Calculations on CeU3B3C5 (Pmm2, No. 25) with SevenNet-0 (machine-learned potential) yield a formation enthalpy of -0.43 eV per atom.
Calculations on Cl_F (site 1 of 2) in Li5HF4 (R-3m, No. 166) (1 in every 16 substituted) with DFT (r2SCAN) yield a lattice parameter a of 2.884 Å, a unit-cell edge length c of 35.31 Å, a ⟨d⟩ from the doped site to its 6 NNs of 2.215 Å and an atomic volume change ΔΩ/Ω_0 of 6.232 %.
Calculations on neutral Si_B in T2-Ta5B2Si (32-atom supercell) with DFT (PBEsol) yield a density of electronic states g(E) within roughly 0.4 eV on either side of the Fermi level of 0.315 states/eV per atom.
Experimentally, Fe3Ge (P63/mmc) has a saturation moment per atom of 1.43 μB (Ni3Sn type). Calculations on ε-Fe3Ge with optPBE-vdW yield a net magnetic moment μ of 1.54 μ_B/atom.
Calculations on Co_Mn (site 1 of 2) in Mn4CrSe8 (R-3m, No. 166) (1 in every 8 substituted) with DFT (r2SCAN) yield an energy of substitution of 1.64 eV.
Calculations on the InMnF3 (100) surface (Ama2, No. 40) (d_slab = 8.1 Å) with HISS (remark: not the ground state) yield an electron affinity (EA) of 2.45 eV.
Calculations on the TaIrSi (001) surface (Pnma, No. 62) (d_slab = 7.3 Å) with DFT-LDA yield a calculated VBM–CBM gap of 0.00 eV.
With rev-vdW-DF2, we obtain for ordered W0.5Mo0.5 (Fd-3m, No. 227) (remark: doubtful) a density of electronic states g(E) within roughly 0.2 eV on either side of the Fermi level of 0.546 states/eV per atom and an avg. Fermi velocity v_F of 4.792 10⁵ m/s.
Calculations on neutral V_Lu (8-fold site) in Lu5Rh3 (P63/mcm, No. 193) (supercell of 32 atoms, under rhodium-rich conditions) with r2SCAN+SOC (remark: doubtful: it includes the strain energy of another functional's geometry) yield a defect formation energy of 0.42 eV.
Calculations on Mg2Au9Ag (P4/mmm, No. 123) with r2SCAN-L yield a density of electronic states g(E) within roughly 0.4 eV on either side of the Fermi level of 0.286 states/eV per atom.
With DFT (r2SCAN), we obtain for neutral Te_Pt in PtPd2Te3Se3 (P3m1, No. 156) (36-atom supercell) an avg. 1NN radial relaxation around the defect (+ outward, − inward) of 0.248 Å and a largest displacement of a host atom of 0.312 Å.
With DFT (PBEsol), we obtain for Zr2PtGa2 (P4/mbm, No. 127) a bulk modulus K of 154 GPa.
With TM, we obtain for the Ag2Al (010) surface (P21/m, No. 11) (d_slab = 6.0 Å) (remark: doubtful: it includes the strain energy of another functional's geometry) a surface formation energy of 1.36 J/m2.
With DFT (r2SCAN), we obtain for Cl_Br in a sheet of LaBr2 (1 in every 24 substituted) (remark: doubtful: the cells may differ in a second way, such as a distortion that only some of them made, so their differences needn't come from the stated change) a lattice parameter a of 4.133 Å, a z_max − z_min of the atomic positions of 3.857 Å, a ⟨d⟩ from the doped site to its 3 NNs of 2.896 Å and a ΔA_atom/A_atom of -0.055 %.
With DFT (r2SCAN), we obtain for neutral V_Zn (5-fold site) in CaZn2Sn2 (P4/nmm, No. 129) (30-atom host supercell, chemical potentials taken from the elemental phases) (remark: doubtful) a defect formation energy of -0.01 eV.
With DFT (r2SCAN), we obtain for neutral N_i in VHf2TaC4 (R-3m, No. 166) (32-atom supercell) a density of electronic states g(E) within roughly 0.4 eV on either side of the Fermi level of 0.306 states/eV per atom.
With DFT (PBEsol), we obtain for VNi (P4/mmm, No. 123) a single-crystal elastic constant C13 of 163.1 GPa, a single-crystal elastic constant C33 of 376.4 GPa, a single-crystal elastic constant C44 of 146.8 GPa, a VRH Poisson's ratio of 0.321, a longitudinal sound speed in the polycrystalline material of 6.650 km/s and a polycrystalline transverse sound velocity of 3.415 km/s.
With hybrid DFT (HSE06), we obtain for the (010) surface of Pb2SSe (Fmmm) (15.0 Å film) an ionization energy of 4.70 eV.
With DFT (PBEsol), we obtain for BaRhIrSn2 (P4/nmm, No. 129) a formation enthalpy of -0.52 eV per atom.
With DFT (r2SCAN), we obtain for TaRuCu2 (I4/mmm) a V/N of 13.5 Å³/atom.
With DFT (r2SCAN), we obtain for Ti6MoWSi8 (Cmmm) a density of electronic states g(E) within roughly 0.4 eV on either side of the Fermi level of 0.546 states/eV per atom and a ΔH_mix relative to Ti3MoSi4 (Pmmm) and Ti3WSi4 (Pmmm) of -0.440 meV per atom.
Calculations on S substituting for Te in La5InTe4 (I4/m) (1 in 16) with DFT (PBEsol) yield an energy of substitution of -0.85 eV.
With DFT (PBEsol), we obtain for the (010) surface of CsCl2 (C2/m) (4.7 Å film) an electron affinity (EA) of 3.61 eV.
With optB88-vdW, we obtain for neutral V_Ti in Ti4Pd4Zn (I4/mmm, No. 139) (27-atom supercell) a density of electronic states g(E) within roughly 0.4 eV on either side of the Fermi level of 0.970 states/eV per atom.
With DFT (PBEsol), we obtain for the Ca2NiCuSn4 (110) surface (Amm2, No. 38) (d_slab = 7.8 Å) a work function φ of 3.88 eV.
With DFT (PBEsol), we obtain for Ge_C in Nb2AlC MAX phase (P63/mmc, No. 194) (1 in every 8 substituted) a density of electronic states g(E) within roughly 0.4 eV on either side of the Fermi level of 0.404 states/eV per atom.
With HSEsol, we obtain for Cu2Ru10Ir15Co9 (P31m, No. 157) (middle pair) a density of electronic states g(E) within roughly 0.4 eV on either side of the Fermi level of 0.670 states/eV per atom, a spin polarization near E_F of 6.30 %, a total magnetic moment per cell of 19.3 Bohr magnetons and a maximum spin magnetic moment on a single atom of 2.254 Bohr magnetons.
Calculations on the Ti4Mo (100) surface (I4/m, No. 87) (d_slab = 7.2 Å) with hybrid DFT (HSE06) yield a calculated VBM–CBM gap of 0.00 eV.
With DFT (r2SCAN), we obtain for S_N (next to 3 Nb and 3 Ti) in ZrTiNb2N4 (P3m1, No. 156) (1 in every 16 substituted) a lattice parameter a of 3.039 Å, a unit-cell edge length c of 11.04 Å, a ⟨d⟩ from the doped site to its 6 NNs of 2.358 Å and an atomic volume change ΔΩ/Ω_0 of 3.146 %.
Calculations on TiVO4 (P21/m, No. 11) with DFT (r2SCAN) yield a formation enthalpy of -2.92 eV per atom.
With DFT (r2SCAN), we obtain for the Ti2ZnN MAX phase (10-10) surface (d_slab = 10.3 Å) a calculated VBM–CBM gap of 0.00 eV.
With SevenNet-0 (machine-learned potential), we obtain for Ba3SrCa2O6 (P-62m, No. 189) a Hill shear modulus of 29.34 GPa, a Young's modulus E in the Hill approximation of 77.74 GPa, a maximum phonon frequency at Γ (simulation cell) of 429.8 cm-1, a ΔH_mix relative to BaSrO2 (P-6m2) and BaCaO2 (P-6m2) of 1.550 meV per atom, a VRH Poisson's ratio of 0.325 and a longitudinal sound speed in the polycrystalline material of 4.723 km/s.